r2SCAN+rVV10 gives CdSnSCl2 (Cmcm) an energy of formation of -1.10 eV/atom.
DD-RSH-CAM gives Mo substituting for Al in MgAl2O4 spinel (Fd-3m) (1 in 16) (remark: doubtful: differences from other cells or methods may come from unequal k-meshes, smearings or other settings) a largest spin moment on one atom of 1.996 μB.
PBEsol gives the (100) face of KCuFCl2 (I4/mcm) (thickness t = 7.0 Å) a density of states within about 0.2 eV of the Fermi level of 0.190 states/eV per atom.
PET-OMat-S (machine-learned potential) predicts that the calcium tantalum germanide CaTaGe (P4/nmm) has a lowest optical phonon at the zone centre (negative if imaginary) of 108.0 cm⁻¹.
WC predicts that the (11-20) surface of W2MoCrN4 (P-6m2) (5.6 Å film) (remark: doubtful: it includes the strain energy of another functional's geometry) has a surface energy of 2.61 J/m2.
HSE06 gives a neutral Sr-on-Pt antisite (Sr_Pt) (5-fold site) in strontium ruthenium platinum germanide Sr2RuPt3Ge4 (P-4m2) (30-atom host supercell) a density of states within about 0.4 eV of the Fermi level of 0.296 states/eV per atom.
HSE06 predicts that the (11-20) face of Nb4SnC2S (P-6m2) (thickness t = 4.9 Å) has a work function of 3.81 eV.
vdW-DF2 gives the (010) face of Al5PAsSb3 (Imm2) (thickness t = 8.4 Å) a calculated smallest direct gap of 1.110 eV.
r2SCAN+D3(BJ) predicts that a free-standing 2D crystal of In2Sb4Se4Te5 (Cm) (thickness of 2 layers) has a cleavage energy of 0.32 J/m2.
MACE-MPA-0 (machine-learned potential) gives CaPdGa2Ge (I4mm) a shear modulus (Hill average) of 20.39 GPa, a Young's modulus (Hill average) of 54.73 GPa, an elastic constant C11 of 70.36 GPa, an elastic constant C12 of 37.66 GPa, an elastic constant C13 of 56.40 GPa and an elastic constant C33 of 113.9 GPa.
r2SCAN+SOC predicts that the (0001) face of strontium rhodium nitride Sr3RhN3 (P6_3/m) (thickness t = 10.5 Å) has a surface energy of 0.76 J/m2.
OFR2 gives Hf7ZrC2N2 (C2) (remark: doubtful: it includes the strain energy of another functional's geometry) an energy of formation of -1.07 eV/atom.
HSE03 predicts that the (110) face of Ca-Y-Rh compound CaYRh2 (P4/mmm) (thickness t = 4.8 Å) has a work function of 3.11 eV.
HISS predicts that the Zr-Ti-Ag compound Zr3Ti2Ag (P4/mmm) has a calculated band gap of 0.00 eV.
BEEF-vdW gives a free-standing 2D crystal of vanadyl difluoride (Imm2) (thickness of 2 layers) an electron affinity of 6.13 eV.
v2-sregTM gives the strontium zinc indium germanide Sr2Zn4In3Ge (C222) a density of states within about 0.4 eV of the Fermi level of 0.361 states/eV per atom.
HSE06 gives a (101) slab of Ti-Ni compound Ti2Ni (t_film ≈ 14 Å, surface ∥ parent {310}_cubic, outermost Ti → Nb) a density of states within about 0.2 eV of the Fermi level of 0.631 states/eV per atom.
PBEsol predicts that Y3LuSi4 (Cm) has a longitudinal speed of sound in a polycrystal of 5.861 km/s, a transverse speed of sound in a polycrystal of 3.551 km/s and an elastic Debye temperature of 425.9 K.
HSE12s gives the (001) face of CsO4Br (I4_1/amd) (thickness t = 7.4 Å) an ionization energy of 8.94 eV.
PBEsol+DMFT gives Rh4Pd (Immm) a calculated band gap of 0.00 eV.
SevenNet-0 (machine-learned potential) gives Nb4InC2P (P-6m2) a bulk modulus of 173 GPa.
mBEEF gives a neutral Sn-on-Hf antisite (Sn_Hf) (6-fold site) in hafnium tin nitride Hf3SnN2 (P6_3/mmc) (36-atom host supercell) a density of states within about 0.4 eV of the Fermi level of 0.277 states/eV per atom.
r2SCAN+D3(BJ) predicts that a neutral S-on-Se antisite (S_Se) in MoSSe (Pmma) (24-atom host supercell) has a mean outward shift of the defect site's first shell of neighbours of -0.024 Å and a largest shift of a host atom of 0.029 Å.
PBEsol gives the neutral Ca self-interstitial (Ca_i) in barium calcium copper silicide BaCaCu2Si2 (P-3m1) (24-site supercell, all Δμ = 0 relative to the elemental phases) a defect formation energy of 2.29 eV.
PET-MAD-S 1.6 (machine-learned potential) gives 1T-palladium diselenide (P-3m1) (remark: doubtful: it includes the strain energy of another functional's geometry) an energy of formation of -0.30 eV/atom.
HSE06 gives the (001) face of calcium indium nitride Ca3InN3 (Cmcm) (thickness t = 10.0 Å) a calculated smallest direct gap of 1.124 eV.
PBEsol gives a Cd-for-Ga substitution (Cd_Ga) (2-fold site) in Sr-Ni-Ga compound SrNi2Ga9 (P6/mmm) (1-in-18 replacement) a density of states within about 0.4 eV of the Fermi level of 0.344 states/eV per atom.
PBEsol gives Ni substituting for Pt in A15 Nb3Pt (Pm-3n) (1 in 8) a density of states within about 0.4 eV of the Fermi level of 1.094 states/eV per atom.
HSE06 predicts that a neutral Ca monovacancy (V_Ca) (next to 3 Ca, 1 Mg and 12 Pd) in Ca-Mg-Pd compound Ca3MgPd8 (P1) (36-atom host supercell) has a density of states within about 0.4 eV of the Fermi level of 0.377 states/eV per atom.
rVV10+SOC gives the (010) face of Fe-Pt-Al compound Fe2Pt3Al (Cmmm) (thickness t = 5.8 Å) a net moment of 1.09 μB/atom.
r2SCAN predicts that an In-for-Sn substitution (In_Sn) in Cr3Si-type Mo3Sn (1-in-8 replacement) has a lattice constant a of 5.093 Å, a mean distance from the doped site to its 12 nearest neighbours of 2.847 Å and a change in volume per atom of -0.053 %.
r2SCAN gives a neutral S monovacancy (V_S) in Rb2Zn2OS2 (C2/m) (28-atom host supercell) a mean outward shift of the defect site's first shell of neighbours of -0.218 Å and a largest shift of a host atom of 0.323 Å.